{"formula": "LuCoIn5", "sg": "P4/mmm", "xc": "HSE06 hybrid DFT", "calculated band gap [eV]": 0.00}
{"formula": "Ge2S3Se", "sg": "Pm", "xc": "r²SCAN+rVV10", "calculated band gap [eV]": 0.41}